formula, space group, case, functional, remark, result
Zn5Cd2Te7, P1, "Hg_Zn (site 2 of 5), on 1 of 10 sublattice sites", AM05, -, calculated widest gap in the density of states around E_F 0.774 eV; calculated energy gap between occupied and unoccupied states 0.774 eV
monoclinic HfSe3 (hafnium triselenide), P2_1/m, "rhenium-on-selenium substitution (site 1 of 3), 1 out of 24", r²SCAN+D3(BJ), -, a-axis lattice constant 5.303 Å; unit-cell parameter b 3.692 Å; cell length c 9.281 Å; ⟨d_NN⟩ at the dopant site 2.494 Å; relative change in volume per atom -3.714 %
Al3Zr12Sc, P4/mmm, "V_Zr^0 (site 4 of 5), 32-atom supercell", r²SCAN+rVV10+SOC, -, D(E) averaged from about 0.4 eV below to about 0.4 eV above E_F 1.001 states/eV per atom
InGaSe2, P4/mmm, -, GGA-PBEsol, -, D(E) averaged from about 0.4 eV below to about 0.4 eV above E_F 0.367 states/eV per atom
PoSbBr, P3m1, "Sc_Po, on 1 of 9 sublattice sites", HSE12, -, total spin magnetic moment of the cell 1 Bohr magnetons; maximum local spin moment 0.180 Bohr magnetons
NbTi2CrN4, P2/m, -, PBEsol+DMFT, -, max. long-lived d moment (PM state) 1.784 Bohr magnetons; maximum short-time (τ = 0) d-shell moment 2.386 Bohr magnetons
AlPtCoIr(110) surface, P4mm, slab thickness = 5.9 Å, GGA-PBEsol, -, surface energy per unit area 2.35 J/m²
Co2VSi3(11-20) surface, R3m, slab thickness = 5.6 Å, GGA-PBEsol, -, D(E) averaged from about 0.2 eV below to about 0.2 eV above E_F 0.774 states/eV per atom
MoInO4F, C2/m, "vanadium on the Mo site, on 1 of 4 sublattice sites", r²SCAN, -, total spin magnetic moment of the cell 1 Bohr magnetons; maximum local spin moment 0.483 Bohr magnetons
In5N2As3, Cm, "S_N, on 1 of 6 sublattice sites", HSE, -, energy of substitution -1.88 eV
Au5Zn2Al2, C2/m, "(001) surface, 5.2 Å film", PET-OMAD-S (machine-learned potential), -, surface energy per unit area 0.72 J/m²
BiAu2Pd2(100) surface, P4/mbm, slab thickness = 14.5 Å, r²SCAN, -, surface energy per unit area 1.02 J/m²
PtNa2Te2, Cmc2_1, "V_Na^0 (7-fold site), 30-atom supercell, elemental reference states", PET-MAD-S 1.6+D3(BJ) (machine-learned potential), -, E_f 2.04 eV
H2ZnSO5, C2/c, "V_S^0, 36-atom supercell", optB88-vdW, -, total spin magnetic moment of the cell 6 Bohr magnetons; maximum local spin moment 1.483 Bohr magnetons
MnCaCl4, P2/m, "two-dimensional (2D) nanosheet, 1 monolayer", PBEsol+DMFT, -, max. long-lived d moment (PM state) 4.877 Bohr magnetons; maximum short-time (τ = 0) d-shell moment 4.889 Bohr magnetons
Co2V2O7, C2/m, "(010) surface, 4.2 Å film", r²SCAN+rVV10, -, maximum local spin moment 2.489 Bohr magnetons
Co2NbScSb2(010) surface, Pmn2_1, slab thickness = 8.4 Å, HSE, -, calculated band gap 0.54 eV
MoW4Ta(10-10) surface, P-3m1, slab thickness = 11.7 Å, MS0, -, calculated band gap 0.00 eV
Al5P4Sb, Cm, "neutral P vacancy (site 3 of 4), 30-atom cell, from the pure elements", MACE-MPA-0 (machine-learned potential), -, E_f 3.62 eV
NbSrO3, I4/mcm, -, HSE, -, D(E) averaged from about 0.2 eV below to about 0.2 eV above E_F 0.231 states/eV per atom
chromium selenide bromide, Pmmn, -, TASK, -, maximum local spin moment 3.486 Bohr magnetons
AgCu2Al4, R-3m, "(10-11) surface, 12.0 Å film", SG4, -, D(E) averaged from about 0.2 eV below to about 0.2 eV above E_F 0.365 states/eV per atom
Sc4ZrNi5, P4/mmm, "(101) surface, 6.1 Å film", HSE, doubtful: it includes the strain energy of another functional's geometry, surface energy per unit area 1.77 J/m²
CuIrS2, P21/m, "(010) surface, 12.5 Å film", PET-OMat-S (machine-learned potential), -, surface energy per unit area 0.87 J/m²
Ag2Cs3Cl3Br2, I4/mmm, -, GGA-PBEsol, -, effective mass of electrons 0.30 m_e
PdSrSb(11-20) surface, P6_3/mmc, slab thickness = 4.5 Å, r²SCAN, -, surface energy per unit area 0.86 J/m²
NbCoGe2(100) surface, P4/nmm, slab thickness = 9.2 Å, DFT-LDA, -, vacuum work function 4.71 eV
Ga2S2Te, R-3m, "two-dimensional (2D) nanosheet, 1 monolayer", rVV10, -, heat of formation -0.37 eV atom⁻¹
FeRu3Sc4, I4/mmm, -, r²SCAN, -, V/N 16.5 Å³ per atom
Zn2Hg2MgSe5(100) surface, I-4m2, slab thickness = 6.2 Å, HSE, -, surface energy per unit area 0.32 J/m²
SnAsS, P-1, -, r²SCAN+D3(BJ), -, V/N 27.3 Å³ per atom
SnHf2SSe5, Cm, "two-dimensional (2D) nanosheet, 1 monolayer", DFT-LDA, -, VBM depth below vacuum 6.00 eV